[DFT (r2SCAN)] non-crystalline InGaZnO4, O atom (bonded to 1 In, 1 Ga and 2 Zn; to 1 In, 1 Ga and 1 Zn without the defect; 3.89 Å from the defect) at interstitial H (charge +1; as a hydroxyl; nearest metals Zn at 2.3 Å, In at 2.5 Å, In at 2.6 Å, Ga at 2.8 Å and Zn at 3.0 Å) (remark: not checked against measurements; a learned potential made the glass; without the cell's charged background, about 0.2 eV higher per unit of positive charge; with the core hole its sign may differ): initial-state chemical shift of the O 1s binding energy from its mean in the defect-free film = 0.38 eV, initial-state contribution to the O 1s binding energy shift, referenced to the same atom with no defect present = 0.62 eV
[DFT (r2SCAN)] amorphous In-Zn oxide (In:Zn = 1:3), O atom (bonded to 1 In and 3 Zn; 2.85 Å from the defect) at an O vacancy holding one H (charge -1; as H on metal; the missing O was bonded to 4 Zn; nearest metals Zn at 1.3 Å, Zn at 1.7 Å, Zn at 1.7 Å, Zn at 2.8 Å and In at 3.3 Å) (remark: not checked against measurements; a learned potential made the glass; it may ionize in a larger cell; metals trap two of the electrons, and in HSE06 such forms are almost never as stable as charge +1; includes a lasting rearrangement of the glass; without the cell's charged background, about 0.2 eV higher per unit of positive charge; with the core hole its sign may differ): initial-state chemical shift of the O 1s binding energy from its mean in the defect-free film = 0.07 eV, initial-state contribution to the O 1s binding energy shift, referenced to the same atom with no defect present = -0.10 eV